clean Si(001) 2×1, reaction Si3H8(g) → SiH(SiH3)2* + H* (dissociative adsorption) at the two atoms of one dimer (bare Si and bare Si), cell cross-section 2.36 nm² parallel to the surface; HSE06-D3(BJ)//r2SCAN+rVV10 (remark: r2SCAN+rVV10 missed its lab check on barriers); activation energy with respect to the adsorbed reactant: 0.35 eV; energy of the transition state above the separated reactants: -0.69 eV; reverse reaction barrier: 2.23 eV; overall energy barrier (largest rise from any state to a later one): 0.35 eV
α-cristobalite SiO$_2$(101) surface with 4.9 Si-H groups per nm², reaction SiMe3(NMe2) → SiMe3* + NMe2* (opening one of the surface's Si-O bonds; SiMe3(NMe2) = (dimethylamino)trimethylsilane), cell footprint 1.63 nm²; rev-vdW-DF2//r2SCAN+rVV10 (remark: r2SCAN+rVV10 missed its lab check on barriers); energy barrier with respect to the adsorbed state: 1.80 eV; saddle-point energy relative to the isolated reactants: 1.41 eV
amorphous Si3N4 with 4.3 NH2 and 4.3 NH per nm², carrying the product of Mo(CO)6 → Mo(CO)5* + CO, reaction Mo(CO)5* + H2 → Mo(CO)5(H2) (which leaves the surface), cell footprint 1.16 nm²; r2SCAN+rVV10 (remark: not checked against measurements; its edge-sharing tetrahedra may be unusually reactive; one patch of a glass that a learned potential made; the slab has a lower form); energy barrier with respect to the adsorbed state: 0.98 eV; saddle-point energy relative to the isolated reactants: 0.89 eV; E(adsorbed products) − E(separated reactants): 0.51 eV; reaction energy from the separated reactants to the separated products: 1.17 eV; byproduct desorption energy, E$_{des}$: 0.66 eV
clean Si(001) 2×1, reaction SiH2Cl2(g) → SiHCl2* + H* (dissociative adsorption; SiHCl2 goes to the Ge atom and H to the Si atom) at the two atoms of one dimer (bare Si and bare Ge), cell cross-section 2.36 nm² parallel to the surface; rev-vdW-DF2//r2SCAN+rVV10 (remark: r2SCAN+rVV10 missed its lab check on barriers); activation energy with respect to the adsorbed reactant: 0.47 eV; energy of the transition state above the separated reactants: -0.03 eV; reverse reaction barrier: 1.76 eV; overall energy barrier (largest rise from any state to a later one): 0.47 eV